DFT results

r2SCAN+rVV10 run on hexafluoroacetylacetone (enol) adsorbed on α-quartz SiO2(0001) with 9.7 geminal silanols per nm², coverage 0.70 per nm², intact finished: d_min(H···O) for O-H···O hydrogen bonds donated by the surface = 1.74 Å, largest change in carbon-oxygen bond length on adsorption = 0.015 Å, largest adsorption-induced change in C-C bond length = -0.015 Å, largest change in carbon-fluorine bond length on adsorption = 0.012 Å
r2SCAN+rVV10 run on NH3 adsorbed on AlN(10-10), with one F on each top Al and one H on each top N, coverage 1.08 per nm², intact finished: d_min(H···N) for N-H···N hydrogen bonds donated by the surface = 1.94 Å, largest change in nitrogen-hydrogen bond length on adsorption = 0.002 Å
r2SCAN+rVV10 run on W(CO)6 adsorbed on amorphous Al2O3 with 7.2 OH per nm², coverage 0.90 per nm², intact (remark: one small patch, and a learned potential made the glass; the surface is metastable, as it has a lower form; a bond of the surface opens) finished: d_min(H···O) for O-H···O hydrogen bonds donated by the surface = 2.07 Å, largest change in tungsten-carbon bond length on adsorption = -0.019 Å
r2SCAN+rVV10 run on adsorbed HF on amorphous Ta₂O₅ at an OH coverage of 4.7 groups per nm², 0.79 intact molecules per nm² (remark: one small patch, and a learned potential made the glass; the surface is metastable, as it has a lower form) finished: shortest F-H···O hydrogen bond length, from adsorbate H to acceptor O = 1.43 Å, largest change in fluorine-hydrogen bond length on adsorption = 0.085 Å
r2SCAN+rVV10 run on H₂O on (2×1) Si₀.₅Ge₀.₅(100) with the dimer dangling bonds saturated by chlorine, one Cl per dimer atom, 0.82 intact molecules per nm² (remark: one random arrangement of the alloy) finished: shortest O-H···Cl hydrogen bond length, from adsorbate H to acceptor Cl = 2.27 Å, largest change in oxygen-hydrogen bond length on adsorption = 0.010 Å
r2SCAN+rVV10 run on H₂S on GaAs(110) with OH on all top Ga sites and H on all top As sites, one per site, 0.74 intact molecules per nm² (remark: the surface is metastable, as it has a lower form; at best metastable, as a reacted form is lower in r2SCAN+rVV10) finished: shortest S-H···O hydrogen bond length, from adsorbate H to acceptor O = 1.86 Å, largest change in sulfur-hydrogen bond length on adsorption = 0.028 Å
r2SCAN+rVV10 run on acetic acid adsorbed on hydroxylated rutile SnO2(110), with 4.7 terminal OH and 4.7 bridging OH per nm², coverage 0.78 per nm², intact finished: r_min(H···O), hydrogen bond O–H···O with adsorbate as H donor = 1.42 Å, largest change in oxygen-hydrogen bond length on adsorption = 0.086 Å, largest change in carbon-oxygen bond length on adsorption = -0.046 Å, largest change in carbon-hydrogen bond length on adsorption = 0.003 Å
r2SCAN+rVV10 run on iPrOH adsorbed on TiN(111), with a full layer of O in the places of the next N, and H on one O in three, 1.08 intact molecules per nm² (remark: an idealized termination) finished: d_min(H···O) for O-H···O hydrogen bonds donated by the surface = 1.63 Å, largest change in oxygen-hydrogen bond length on adsorption = 0.015 Å, largest change in carbon-oxygen bond length on adsorption = 0.011 Å
r2SCAN+rVV10 run on H₂O on 4H-SiC(0001) terminated by one OH group per surface Si atom, 1.02 intact molecules per nm² (remark: an idealized termination) finished: d_min(H···O) for O-H···O hydrogen bonds donated by the surface = 1.62 Å, largest change in oxygen-hydrogen bond length on adsorption = 0.015 Å
r2SCAN+rVV10 run on acetic acid adsorbed on θ-TaN(0001), with a full layer of NH in the places of the next N, 1.12 intact molecules per nm² (remark: an idealized termination) finished: shortest N-H···O hydrogen bond length, from surface H to acceptor O = 2.01 Å, largest change in oxygen-hydrogen bond length on adsorption = 0.024 Å, largest change in carbon-oxygen bond length on adsorption = -0.019 Å, largest change in carbon-hydrogen bond length on adsorption = 0.006 Å
r2SCAN+rVV10 run on SiMe2(NMe2)2 adsorbed on amorphous Si2N2O with 1.7 NH2, 3.4 OH and 3.4 NH per nm², coverage 0.85 per nm², intact (remark: one small patch, and a learned potential made the glass; the surface is metastable, as it has a lower form) finished: shortest O-H···N hydrogen bond length, from surface H to acceptor N = 1.80 Å, largest change in silicon-nitrogen bond length on adsorption = 0.035 Å, largest change in carbon-nitrogen bond length on adsorption = 0.019 Å, largest change in carbon-hydrogen bond length on adsorption = 0.011 Å
r2SCAN+rVV10 run on PhSH adsorbed on β-Si3N4(0001) with 6.0 NH2 and 6.0 NH per nm², 0.67 intact molecules per nm² finished: shortest S-H···N hydrogen bond length, from adsorbate H to acceptor N = 2.21 Å, largest change in sulfur-hydrogen bond length on adsorption = 0.016 Å
r2SCAN+rVV10 run on RuCpEt(CO)2 adsorbed on hydroxylated anatase TiO2(001), with 4.7 terminal OH per nm², 0.78 intact molecules per nm² (remark: the real surface's reconstruction is left out) finished: d_min(H···O) for O-H···O hydrogen bonds donated by the surface = 2.05 Å, largest change in ruthenium-carbon bond length on adsorption = -0.010 Å
r2SCAN+rVV10 run on adsorbed HF on hydroxylated bixbyite-type In₂O₃(111), 3.4 bridging OH/nm², 0.56 intact molecules per nm² (remark: at best metastable, as a reacted form is lower in r2SCAN+rVV10) finished: shortest F-H···O hydrogen bond length, from adsorbate H to acceptor O = 1.34 Å, largest change in fluorine-hydrogen bond length on adsorption = 0.130 Å
r2SCAN+rVV10 run on pyrrole adsorbed on Si(100)-(2×1), with one OH and one H on each dimer, and every OH on the same side of the row, 0.85 intact molecules per nm² finished: shortest N-H···O hydrogen bond length, from adsorbate H to acceptor O = 1.86 Å, largest change in nitrogen-hydrogen bond length on adsorption = 0.013 Å
r2SCAN+rVV10 run on adsorbed CHF₃ on amorphous InGaZnO₄ at an OH coverage of 6.9 groups per nm², 0.86 intact molecules per nm² (remark: one small patch, and a learned potential made the glass; the surface is metastable, as it has a lower form) finished: shortest O-H···F hydrogen bond length, from surface H to acceptor F = 2.02 Å, largest change in carbon-fluorine bond length on adsorption = 0.019 Å, largest change in carbon-hydrogen bond length on adsorption = -0.005 Å